formula & case & functional & remark & activation barrier from the separately adsorbed reactants [eV] \\
\hline
cyclo[C(CHCH)CHCHCHCH](ads) + O(ads) → cyclo[C(CHC)CHCHCHCH](ads) + OH(ads) on Mo(110) & - & optB88-vdW//rev-vdW-DF2 & the same calculation in rev-vdW-DF2 missed its lab check & 1.33 \\
reaction Ir(hfac)* + O* → Ir(CF3C(O)CC(CF3)O)* + OH* on Ir(211) & hfac: hexafluoroacetylacetonate & RPBE//rev-vdW-DF2 & - & 1.36 \\
reaction Ti(N(CH3)2)3(NH2)(Cp)* + H* → Ti(N(CH3)2)2(NH2)(Cp)* + HN(CH3)2* on N/Ti-terminated TiN(100) & - & r²SCAN+rVV10//rev-vdW-DF2 & the same calculation in rev-vdW-DF2 missed its lab check; the saddle is only one stage's, and another may be higher; DFT didn't follow the whole path & 1.10 \\
surface reaction AlH(CH₃)₂Cl(ads) + TiCl₃(ads) → Al(CH₃)₂Cl(ads) + TiHCl₃(ads) on Al-terminated Al₃Ti(110) & - & rev-vdW-DF2 & this method missed its lab check; further bonds break past the saddle & 0.68 \\
elementary step RuH₂(PF₃)₄* + H* → RuH(PF₃)₄* + H₂* on Ru(0001) & - & rev-vdW-DF2 & this method missed its lab check; an adsorbed state has a lower form, perhaps behind a barrier; only an estimate, as no saddle converged; the top lies below the separated reactants or products & -0.56 \\
surface step NH₃* + I* ⟶ NH₂* + HI* on TaSi₂(101̄2) terminated by Si & - & r²SCAN+rVV10//rev-vdW-DF2 & the same calculation in rev-vdW-DF2 missed its lab check; the surface itself rearranges & 1.55 \\
surface step Si₃H₈* + Cl* ⟶ SiH₃SiH₂SiH₂* + HCl* on C54-type TiSi₂(111) terminated by Si & - & RPBE//rev-vdW-DF2 & - & 1.12 \\
surface reaction MoOCl₄(ads) + SiH₃(ads) → MoOCl₃(ads) + SiH₃Cl(ads) on Si-terminated Mo₃Si(110) & - & RPBE//rev-vdW-DF2 & further bonds break past the saddle & 0.66 \\
elementary step CH₂CHCH* + O* → CHCHCH* + OH* on Co(0001) & - & RPBE//rev-vdW-DF2 & - & 1.10 \\
elementary step Rh(CH₂CHCH₂)₃* + O* → Rh(CH₂CHCH₂)₂(CH₂CHCH)* + OH* on Rh(211) & - & rev-vdW-DF2 & this method missed its lab check & 1.25 \\
elementary step WF₆* + Si* → WF₅* + SiF* on W(110) & - & RPBE//rev-vdW-DF2 & an adsorbed state has a lower form, perhaps behind a barrier & 0.65 \\
surface reaction of acac ligands with adsorbed N₂H₄ to adsorbed Hacac and NH₂NH on Ni(111) & Hacac: acetylacetone (enol), acac: acetylacetonate & optB88-vdW//rev-vdW-DF2 & the same calculation in rev-vdW-DF2 missed its lab check & 0.42 \\
surface reaction Si₃H₈_ads + F_ads → SiH₃SiH₂SiH₂_ads + HF_ads on Ru/Si-terminated CsCl-structure RuSi(110) & - & rev-vdW-DF2 & this method missed its lab check; an adsorbate has partly split; a lower minimum lies just before the saddle & 1.33 \\
IrCl(CO)₃(a) + SiH₃(a) → Ir(CO)₃(a) + SiH₃Cl(a) step at the silicon-terminated (011) plane of IrSi (indexed with b < a < c) & - & optB88-vdW//rev-vdW-DF2 & the same calculation in rev-vdW-DF2 missed its lab check; only an estimate, as no saddle converged; further bonds break past the saddle & 0.92 \\
elementary step CH₃CC* + O* → CH₂CC* + OH* on Cu(111) & - & optB88-vdW//rev-vdW-DF2 & the same calculation in rev-vdW-DF2 missed its lab check & 0.57 \\
reaction Ti(CH3CH(CH2)CH3)(CH3)Cl2* + H* → Ti(CH3)Cl2* + CH3CH(CH3)CH3* on Al-terminated γ-TiAl(110) & - & rev-vdW-DF2 & this method missed its lab check; a much lower path may exist & 1.37 \\
the reaction NbH3Cp2* + H* → NbH3(Cp)* + CpH* on Si-terminated NbSi2(10-12) & - & r²SCAN+rVV10//rev-vdW-DF2 & the same calculation in rev-vdW-DF2 missed its lab check; the saddle is only one stage's, and another may be higher; the barrier may be far too high, as the path may not begin at the reactant's lowest pose; DFT didn't follow the whole path & 1.57 \\
reaction Co(EtCp)2* + H* → Co(EtCp)* + EtCpH* on Al/Co-terminated CoAl(110) & EtCpH: 1-ethylcyclopentadiene & optB88-vdW//rev-vdW-DF2 & the same calculation in rev-vdW-DF2 missed its lab check; DFT didn't follow the whole path & 1.25 \\
the reaction MoCl5* + H* → MoCl4* + HCl* on Si-terminated Mo5Si3(110) & - & r²SCAN+rVV10//rev-vdW-DF2 & the same calculation in rev-vdW-DF2 missed its lab check; only an estimate, as no saddle converged; further bonds break past the saddle & 2.43 \\